According to r2SCAN+rVV10, cubic Po₃₁Tb₃₂Zn (space group Pm3̄m) has a volume of 31.3 Å³ per atom.

According to RPBE, orthorhombic AsHf₃N(130) surface (space group Cmcm) has a RPBE adsorption energy of H of -0.95 eV.